{"formula": "calcite CaCO3", "sg": "R-3c", "case": "ε_biax = +1.6% in the (0001) plane", "xc": "r2SCAN", "strain component in the direction normal to (0001) [%]": -2.192}
{"formula": "MgCdZn2S4", "sg": "P3m1", "case": "-1% biaxial strain in the (0001) plane", "xc": "r2SCAN", "strain component in the direction normal to (0001) [%]": 0.722}
{"formula": "In-Al-Bi compound InAlBi2", "sg": "R3m", "case": "ε_biax = +1.6% in the (0001) plane", "xc": "PBEsol", "strain component in the direction normal to (0001) [%]": -1.066}
{"formula": "NaSb3O9", "sg": "P6/mmm", "case": "ε_biax = -2% in the (0001) plane", "xc": "PBE", "strain component in the direction normal to (0001) [%]": 0.285}
{"formula": "Ti6AlSiC4", "sg": "P-6m2", "case": "ε_biax = +1% in the (0001) plane", "xc": "PBE", "strain component in the direction normal to (0001) [%]": -0.511}
{"formula": "Ge2Ga2Te5", "sg": "P-3m1", "case": "+1.5% biaxial strain in the (0001) plane", "xc": "rev-vdW-DF2", "strain component in the direction normal to (0001) [%]": -1.889}
{"formula": "hexagonal MnSb", "case": "ε_biax = +1% in the (0001) plane", "xc": "PBE", "strain component in the direction normal to (0001) [%]": -0.563}
{"formula": "tantalum molybdenum sulfide TaMoS4", "sg": "P-6m2", "case": "ε_biax = -1% in the (0001) plane", "xc": "PBE+D3(BJ)", "strain component in the direction normal to (0001) [%]": 0.256}
{"formula": "Ti3Nb3Al2C4", "sg": "P3m1", "case": "+0.5% biaxial strain in the (0001) plane", "xc": "PBEsol", "strain component in the direction normal to (0001) [%]": -0.365}
{"formula": "TiCo6Ge3Si3", "sg": "P3m1", "case": "ε_biax = -3% in the (0001) plane", "xc": "PBE", "strain component in the direction normal to (0001) [%]": 1.672}
{"formula": "Hf2SSe2Te", "sg": "P3m1", "case": "ε_biax = -2.4% in the (0001) plane", "xc": "PBE+D3(BJ)", "strain component in the direction normal to (0001) [%]": 0.942}
{"formula": "Zr3Te2S", "sg": "R32", "case": "ε_biax = +0.8% in the (0001) plane", "xc": "PBE", "strain component in the direction normal to (0001) [%]": -0.627}